Simulation summary

At the LC-ωPBE-D3(BJ)/SMD//B3LYP-D4 level, the aqueous cleavage of the Si-H bond of Si(OH)-H on an edge of a ten-atom cage cut from silicon and capped with H, as on a (100) face (a cluster model of silicon) by HF with H3O⁺ (3 further explicit waters, etchant at 1 mol/L, its parts already together, associative path) (remark: this method missed its lab check) shows a Gibbs energy of activation at 25 °C taken as the largest increase from the reactants or any preceding minimum of 75.7 kJ mol⁻¹ and a log10 of the pseudo-first-order Eyring rate constant per bond in s⁻¹ at 25 °C and 1 mol/L preassociated etchant of -0.5.
At the ωB97M-V/SMD//B3LYP-D4 level, aqueous-phase Ga–N bond scission by HF + H3O⁺ in the GaN model cluster GaF2(H2O)-NHGa(OH)2(H2O) (3 further explicit waters, etchant at 1 mol/L, its parts already together, a path on which the metal first binds the new group) (remark: this method missed its lab check; the metal has fewer neighbors than in many solids, so may react far more easily than its film; the metal may hold too few waters; ωB97M-V's barriers on metals are below measured ones; forms with a further bridge, which can be much lower, were left out) shows a Gibbs energy of activation at 25 °C taken as the largest increase from the reactants or any preceding minimum of 60.6 kJ mol⁻¹ and a log10 of the pseudo-first-order Eyring rate constant per bond in s⁻¹ at 25 °C and 1 mol/L preassociated etchant of 2.2.
According to DLPNO-CCSD(T)/CBS//B3LYP-D4 plus ωB97M-V/SMD solvation, the aqueous cleavage of the Si-H bond of SiH2(CH3)-H (a cluster model of hydrogen-rich SiC or SiCO) by OH⁻ (3 further explicit waters, etchant at 1 mol/L, an alternative to the lowest path found, associative path) (remark: this method missed its lab check) has a Gibbs energy of activation at 25 °C taken as the largest increase from the reactants or any preceding minimum of 89.8 kJ mol⁻¹.
According to LC-ωPBE-D3(BJ)/SMD//B3LYP-D4, the aqueous cleavage of the Si-O bond of Si(OH)3-OC2H5 (a cluster model of deposited SiO2) by HF with H3O⁺ (3 further explicit waters, etchant at 1 mol/L, its parts already together, an alternative to the lowest path found, associative path) (remark: this method missed its lab check) has a Gibbs energy of activation at 25 °C taken as the largest increase from the reactants or any preceding minimum of 70.9 kJ mol⁻¹.
At the ωB97M-V/C-PCM//B3LYP-D4 level, the aqueous oxidation of the Si-P bond of SiH2(OH)-PH2 (a cluster model of phosphorus-doped silicon) by H2O2 with HF (3 further explicit waters, etchant at 1 mol/L, its parts already together, a second alternative to the lowest path found, multistep oxidation) (remark: this method missed its lab check) shows a Gibbs energy of activation at 25 °C taken as the largest increase from the reactants or any preceding minimum of 105.6 kJ mol⁻¹.
At the ωB97M-V/C-PCM//B3LYP-D4 level, the aqueous cleavage of the Ta-O bond of TaO(OH)2-OTaO(OH)2 (a cluster model of Ta2O5) by HF (3 further explicit waters, etchant at 1 mol/L, a path on which the metal first binds the new group) (remark: this method missed its lab check; the metal has fewer neighbors than in many solids, so may react far more easily than its film; the metal may hold too few waters; ωB97M-V's barriers on metals are below measured ones; forms with a further bridge, which can be much lower, were left out) shows a Gibbs energy of activation at 25 °C taken as the largest increase from the reactants or any preceding minimum of 77.9 kJ mol⁻¹ and a decadic logarithm of the Eyring–Polanyi rate per bond in s⁻¹ at 25 °C with etchant at 1 mol dm⁻³ of -0.9.
At the r2SCAN-D4/SMD//B3LYP-D4 level, the aqueous cleavage of the Si-N bond of SiF3-NHSi(NH2)3 (a cluster model of silicon nitride) by acid hydrolysis with H3O⁺ (3 further explicit waters, etchant at 1 mol/L, associative path) (remark: this method missed its lab check; ωB97M-V's Si-N barriers are far below those from measured etch rates) shows a Gibbs energy of activation at 25 °C taken as the largest increase from the reactants or any preceding minimum of 22.0 kJ mol⁻¹ and a decadic logarithm of the Eyring–Polanyi rate per bond in s⁻¹ at 25 °C with etchant at 1 mol dm⁻³ of 8.9.
According to ωB97M-V/C-PCM//B3LYP-D4, the B(OH)2-OSi(OH)3 + HF reaction in water (B–O cleavage, borosilicate glass cluster model) (1 further explicit water, etchant at 1 mol/L, associative path) (remark: this method missed its lab check) has a Gibbs energy of activation at 25 °C taken as the largest increase from the reactants or any preceding minimum of 76.9 kJ mol⁻¹ and a decadic logarithm of the Eyring–Polanyi rate per bond in s⁻¹ at 25 °C with etchant at 1 mol dm⁻³ of -0.7.
At the PBE0-D3(BJ)/SMD//B3LYP-D4 level, the aqueous cleavage of the Zr-O bond of Zr(OH)3-OZr(OH)3 (a cluster model of ZrO2) by HF (6 further explicit waters, etchant at 1 mol/L, a path on which the metal first binds the new group) (remark: this method missed its lab check; the vibrations don't confirm a saddle; the metal has fewer neighbors than in many solids, so may react far more easily than its film; the metal may hold too few waters; ωB97M-V's barriers on metals are below measured ones; forms with a further bridge, which can be much lower, were left out) shows a Gibbs energy of activation at 25 °C taken as the largest increase from the reactants or any preceding minimum of 38.5 kJ mol⁻¹ and a decadic logarithm of the Eyring–Polanyi rate per bond in s⁻¹ at 25 °C with etchant at 1 mol dm⁻³ of 6.0.
According to ωB97M-V/C-PCM//B3LYP-D4, the aqueous cleavage of the Ge-Ge bond of GeH2(GeH3)-GeH3 (a cluster model of germanium) by HF2⁻ (4 further explicit waters, etchant at 1 mol/L, direct path with no adduct) (remark: this method missed its lab check; rough, as its top isn't a saddle; ωB97M-V's barriers for Ge and SiGe are far above those from measured etch rates) has a Gibbs energy of activation at 25 °C taken as the largest increase from the reactants or any preceding minimum of 144.0 kJ mol⁻¹ and a decadic logarithm of the Eyring–Polanyi rate per bond in s⁻¹ at 25 °C with etchant at 1 mol dm⁻³ of -12.4.
At the ωB97M-V/C-PCM//B3LYP-D4 level, aqueous-phase Si–O bond scission by HF + H3O⁺ in the SiO2 model cluster Si(OH)3-OSi(OSiH3)3 (3 further explicit waters, etchant at 1 mol/L, its parts already together, associative path) (remark: this method missed its lab check) shows a Gibbs energy of activation at 25 °C taken as the largest increase from the reactants or any preceding minimum of 70.2 kJ mol⁻¹ and a log10 of the pseudo-first-order Eyring rate constant per bond in s⁻¹ at 25 °C and 1 mol/L preassociated etchant of 0.5.
According to ωB97M-V/SMD//B3LYP-D4, the aqueous reaction Si(NH2)2(OH)-NHSiH3 + HF2⁻ (Si–N scission, SiN_x cluster model) (4 further explicit waters, etchant at 1 mol/L, an alternative to the lowest path found, associative path) (remark: this method missed its lab check; ωB97M-V's Si-N barriers are far below those from measured etch rates) has a Gibbs energy of activation at 25 °C taken as the largest increase from the reactants or any preceding minimum of 84.9 kJ mol⁻¹.
According to r2SCAN-D4/SMD//B3LYP-D4, the aqueous cleavage of the Ta-O bond of TaO(OH)2-OTaO(OH)2 (a cluster model of Ta2O5) by acid hydrolysis with H3O⁺ (2 further explicit waters, etchant at 1 mol/L, hydrolysis) (remark: this method missed its lab check; rough, as its top isn't a saddle; the metal has fewer neighbors than in many solids, so may react far more easily than its film; the metal may hold too few waters; ωB97M-V's barriers on metals are below measured ones; forms with a further bridge, which can be much lower, were left out) has a Gibbs energy of activation at 25 °C taken as the largest increase from the reactants or any preceding minimum of 55.4 kJ mol⁻¹ and a decadic logarithm of the Eyring–Polanyi rate per bond in s⁻¹ at 25 °C with etchant at 1 mol dm⁻³ of 3.1.
At the ωB97M-V/SMD//B3LYP-D4 level, aqueous Si-Ge scission with OH⁻ as the etching species (SiH2(GeH3)-GeH3 cluster for SiGe) (6 further explicit waters, etchant at 1 mol/L, associative path) (remark: this method missed its lab check; ωB97M-V's barriers for Ge and SiGe are far above those from measured etch rates) shows a Gibbs energy of activation at 25 °C taken as the largest increase from the reactants or any preceding minimum of 54.6 kJ mol⁻¹, a decadic logarithm of the Eyring–Polanyi rate per bond in s⁻¹ at 25 °C with etchant at 1 mol dm⁻³ of 3.2 and a log k2 (Eyring, per bond, k2 in M⁻¹ s⁻¹, 25 °C, infinite dilution) of 3.2.
At the r2SCAN-D4/SMD//B3LYP-D4 level, the aqueous cleavage of the Ge-Ge bond of GeH2-Ge on an edge of a ten-atom cage cut from germanium and capped with H, as on a (100) face (a cluster model of germanium) by HF (3 further explicit waters, etchant at 1 mol/L, direct path with no adduct) (remark: this method missed its lab check; ωB97M-V's barriers for Ge and SiGe are far above those from measured etch rates) shows a Gibbs energy of activation at 25 °C taken as the largest increase from the reactants or any preceding minimum of 155.4 kJ mol⁻¹ and a decadic logarithm of the Eyring–Polanyi rate per bond in s⁻¹ at 25 °C with etchant at 1 mol dm⁻³ of -14.4.
According to ωB97M-V/C-PCM//B3LYP-D4, Si–N bond cleavage in Si(CH3)2(NH2)-NHSiH3 (a cluster model of SiCN) by aqueous F⁻ in the presence of NH4⁺ (3 further explicit waters, etchant at 1 mol/L, its parts already together, associative path) (remark: this method missed its lab check; ωB97M-V's Si-N barriers are far below those from measured etch rates) has a Gibbs energy of activation at 25 °C taken as the largest increase from the reactants or any preceding minimum of 76.8 kJ mol⁻¹ and a log10 of the pseudo-first-order Eyring rate constant per bond in s⁻¹ at 25 °C and 1 mol/L preassociated etchant of -0.7.